Computed values

Task: estimate the HSE06+D3(BJ) result for InTe2 (P-3m1).
Answer: theoretical VBM–CBM gap 0.0 eV

Q: What does MACE-MPA-0 (machine-learned potential) give for BaMnBi2O8 (C2/m)?
A: The lowest optical-branch frequency at the BZ center (negative for an imaginary mode) is -67.91 1/cm.

Task: estimate the DFT-PBEsol result for Li2HgSiS3Se (Cm).
Answer: cell volume per atom 21 Å³/atom

Q: What does MACE-MPA-0 (machine-learned potential) give for Ti2Rh4Ni2B (I4/mmm)?
A: The bulk modulus B is 229 GPa.